First-principles data

Q: What does DFT-PBEsol give for V₂CP MAX phase?
A: The electronic density of states near the Fermi level (within about 0.4 eV) is 0.457 states/eV per atom.

Q: What does revTPSS give for neutral v_{Ge} (next to 4 Ge) in ordered Sn₀.₂₅Ge₀.₇₅ (P6₃mc, no. 186) (32 atoms/cell)?
A: The computed E_gap (HOMO-LUMO) is 0.000 eV.

Task: estimate the DFT-PBEsol result for the (100) surface plane of RuNiSi₂ (P2₁, no. 4) (t_film = 4.6 Å).
Answer: E_vac − EF 4.56 eV

Task: estimate the DFT (LDA) result for the (001) surface plane of B1 scandium nitride (t_film = 8.9 Å).
Answer: E_vac − EF 3.83 eV

Q: What does DFT-PBEsol give for the (010) surface plane of NbMo (Cmmm, no. 65) (t_film = 18.2 Å)?
A: The E_vac − EF is 4.59 eV.

Q: What does DFT-PBE give for As substituting for C (site 4 of 5) in SnSi4C5 (R3m) (1 in 15)?
A: The substitutional energy is 2.52 eV.

Task: estimate the DFT-PBE result for the (100) surface plane of ordered Zr₀.₅Ti₀.₅Si (Pmn2₁, no. 31) (t_film = 5.6 Å).
Answer: γ_surf 1.81 J/m^2

Task: estimate the MACE-MPA-0 (machine-learned potential) result for SrCaBrCl₃ (R3m, no. 160).
Answer: mean atomic volume 28.8 Å³/atom

Q: What does DFT-PBEsol give for Fe_{Pt} in Cs₂PtH₆ (Fm3̄m, no. 225) (1 of 4 replaced)?
A: The a-axis length is 8.827 angstrom, the average nearest-neighbor distance at the 6-coordinate dopant site is 1.598 angstrom and the change in cell volume per atom is -0.765 %.

Task: estimate the DFT-PBEsol result for the (010) surface plane of CoAg₂Cu (C2/m, no. 12) (t_film = 8.0 Å).
Answer: net spin moment 0.41 Bohr magnetons per atom

Q: What does DFT-r2SCAN give for La₂MgIn₉ (P3̄m1, no. 164)?
A: The electronic density of states near the Fermi level (within about 0.4 eV) is 0.471 states/eV per atom.

Q: What does r2SCAN+D3(BJ) give for N_{O} (site 5 of 6) in MgSnO₂ (Cm, no. 8) (1 of 16 replaced)?
A: The M_tot per cell is 1 μB and the maximum local spin moment is 0.194 μB.

Q: What does DFT (LDA) give for SnSTe (Pm, no. 6)?
A: The electronic density of states near the Fermi level (within about 0.4 eV) is 0.392 states/eV per atom.

Q: What does DFT-PBE give for the (110) surface plane of C1b MnPtSb (t_film = 4.3 Å)?
A: The net spin moment is 1.39 Bohr magnetons per atom.

Q: What does DFT-PBE give for the (010) surface plane of In₂GaP₂As (Imm2, no. 44) (t_film = 4.2 Å)?
A: The E_vac − E_CBM is 3.87 eV.

Q: What does DFT-PBE give for the (112̄0) surface plane of ordered LiCl₀.₆Br₀.₄ (R3̄m, no. 166) (t_film = 5.4 Å)?
A: The computed band gap Eg is 4.23 eV.